Calculated properties

Cd2Mg2SeTe3 in P3m1 / PET-OMat-S (machine-learned potential) / C44 11.49 GPa / polycrystalline Poisson's ratio ν (Hill average) 0.336 / isotropic aggregate V_P 3.443 km/s / speed of sound (shear waves, polycrystal) 1.711 km/s / elastic Debye temperature θ_D 177.3 K
HfSnS4 in I-4 / PET-OMat-S (machine-learned potential) / C44 9.42 GPa / polycrystalline Poisson's ratio ν (Hill average) 0.225 / isotropic aggregate V_P 2.255 km/s / speed of sound (shear waves, polycrystal) 1.343 km/s / elastic Debye temperature θ_D 140.4 K
Y2VAsO8 in I-4m2 / SevenNet-l3i5 (machine-learned potential) / C44 48.42 GPa / polycrystalline Poisson's ratio ν (Hill average) 0.328 / isotropic aggregate V_P 6.566 km/s / speed of sound (shear waves, polycrystal) 3.323 km/s / elastic Debye temperature θ_D 462.8 K
TaTiMo4 in P-3m1 / PET-OMat-S (machine-learned potential) / C44 76.01 GPa / polycrystalline Poisson's ratio ν (Hill average) 0.361 / isotropic aggregate V_P 5.358 km/s / speed of sound (shear waves, polycrystal) 2.497 km/s / elastic Debye temperature θ_D 331.1 K
Ti3In3Al2 in P-62m / SevenNet-l3i5 (machine-learned potential) / C44 49.90 GPa / polycrystalline Poisson's ratio ν (Hill average) 0.323 / isotropic aggregate V_P 4.660 km/s / speed of sound (shear waves, polycrystal) 2.381 km/s / elastic Debye temperature θ_D 299.3 K
BaVAsO6 in P312 / PET-OMAD-S (machine-learned potential) / C44 32.39 GPa / polycrystalline Poisson's ratio ν (Hill average) 0.327 / isotropic aggregate V_P 5.625 km/s / speed of sound (shear waves, polycrystal) 2.851 km/s / elastic Debye temperature θ_D 396.7 K
MgRh2In in Fm-3m / DFT (PBEsol) / C44 98.24 GPa / polycrystalline Poisson's ratio ν (Hill average) 0.287 / isotropic aggregate V_P 5.301 km/s / speed of sound (shear waves, polycrystal) 2.900 km/s / elastic Debye temperature θ_D 386.9 K
Ta3GaC2 in P6_3/mmc / PET-OMAD-S (machine-learned potential) / C44 149.8 GPa / polycrystalline Poisson's ratio ν (Hill average) 0.276 / isotropic aggregate V_P 5.162 km/s / speed of sound (shear waves, polycrystal) 2.871 km/s / elastic Debye temperature θ_D 405.0 K
Pb4Zn2Se5Te in P-3m1 / MACE-MPA-0 (machine-learned potential) / C44 21.15 GPa / polycrystalline Poisson's ratio ν (Hill average) 0.407 / isotropic aggregate V_P 2.838 km/s / speed of sound (shear waves, polycrystal) 1.122 km/s / elastic Debye temperature θ_D 126.1 K
TiNiSi in P4/nmm / MACE-MPA-0 (machine-learned potential) / C44 70.96 GPa / polycrystalline Poisson's ratio ν (Hill average) 0.302 / isotropic aggregate V_P 6.829 km/s / speed of sound (shear waves, polycrystal) 3.638 km/s / elastic Debye temperature θ_D 509.2 K
ZnIr2Sn2 in P-3m1 / MACE-MPA-0 (machine-learned potential) / C44 49.79 GPa / polycrystalline Poisson's ratio ν (Hill average) 0.352 / isotropic aggregate V_P 3.933 km/s / speed of sound (shear waves, polycrystal) 1.879 km/s / elastic Debye temperature θ_D 238.0 K
Ti4RuPd in P4/mmm / DFT (PBEsol) / C44 91.54 GPa / polycrystalline Poisson's ratio ν (Hill average) 0.290 / isotropic aggregate V_P 6.144 km/s / speed of sound (shear waves, polycrystal) 3.339 km/s / elastic Debye temperature θ_D 448.6 K
Hg4SSeTe2 in R3m / MACE-MPA-0 (machine-learned potential) / C44 12.54 GPa / polycrystalline Poisson's ratio ν (Hill average) 0.333 / isotropic aggregate V_P 2.802 km/s / speed of sound (shear waves, polycrystal) 1.402 km/s / elastic Debye temperature θ_D 145.9 K
LiMgTeI in P3m1 / PET-OMAD-S (machine-learned potential) / C44 7.43 GPa / polycrystalline Poisson's ratio ν (Hill average) 0.315 / isotropic aggregate V_P 3.064 km/s / speed of sound (shear waves, polycrystal) 1.591 km/s / elastic Debye temperature θ_D 171.2 K
ZrAuZn2 in P4/mmm / PET-OMAD-S (machine-learned potential) / C44 68.12 GPa / polycrystalline Poisson's ratio ν (Hill average) 0.319 / isotropic aggregate V_P 4.091 km/s / speed of sound (shear waves, polycrystal) 2.111 km/s / elastic Debye temperature θ_D 274.6 K
GaAlBi2 in I-42d / DFT (PBEsol) / C44 27.55 GPa / polycrystalline Poisson's ratio ν (Hill average) 0.284 / isotropic aggregate V_P 3.256 km/s / speed of sound (shear waves, polycrystal) 1.789 km/s / elastic Debye temperature θ_D 187.2 K
SrCaAuSb in F-43m / r2SCAN meta-GGA / C44 15.70 GPa / polycrystalline Poisson's ratio ν (Hill average) 0.283 / isotropic aggregate V_P 3.395 km/s / speed of sound (shear waves, polycrystal) 1.869 km/s / elastic Debye temperature θ_D 202.9 K
BeCuP in P6_3mc / DFT (PBEsol) / C44 20.55 GPa / polycrystalline Poisson's ratio ν (Hill average) 0.285 / isotropic aggregate V_P 5.806 km/s / speed of sound (shear waves, polycrystal) 3.183 km/s / elastic Debye temperature θ_D 447.1 K
Rb4Na2AsP in P-6m2 / PET-OMat-S+D3(BJ) (machine-learned potential) / C44 10.08 GPa / polycrystalline Poisson's ratio ν (Hill average) 0.236 / isotropic aggregate V_P 3.014 km/s / speed of sound (shear waves, polycrystal) 1.772 km/s / elastic Debye temperature θ_D 180.6 K
NbMo3 in Fm-3m / HSE06 hybrid DFT / C44 88.20 GPa / polycrystalline Poisson's ratio ν (Hill average) 0.310 / isotropic aggregate V_P 6.473 km/s / speed of sound (shear waves, polycrystal) 3.396 km/s / elastic Debye temperature θ_D 450.0 K
YCuOTe in P4/nmm / PET-OMat-S (machine-learned potential) / C44 13.23 GPa / polycrystalline Poisson's ratio ν (Hill average) 0.337 / isotropic aggregate V_P 4.074 km/s / speed of sound (shear waves, polycrystal) 2.022 km/s / elastic Debye temperature θ_D 253.8 K
Cs3KPt2H4 in P-4m2 / DFT (PBEsol) / C44 -1.60 GPa
MnAl5 in P-62m / vdW-DF3-opt1 / C44 57.11 GPa / polycrystalline Poisson's ratio ν (Hill average) 0.275 / isotropic aggregate V_P 7.347 km/s / speed of sound (shear waves, polycrystal) 4.096 km/s / elastic Debye temperature θ_D 561.1 K
Hg3Zn3S5Se in P3m1 / Stillinger-Weber (force field) / C44 24.33 GPa / polycrystalline Poisson's ratio ν (Hill average) 0.344 / isotropic aggregate V_P 4.348 km/s / speed of sound (shear waves, polycrystal) 2.118 km/s / elastic Debye temperature θ_D 249.6 K